With PBEsol, we obtain for BaSrPd₂Zn₂ (P-3m1) a DOS within ~0.4 eV of EF of 0.413 states/eV per atom.
Calculations on PbSnSe2 (P4/nmm) with HSE06 (remark: doubtful: the k-points may have missed a band edge, or a crossing of bands) yield a calculated band-gap energy of 0.17 eV.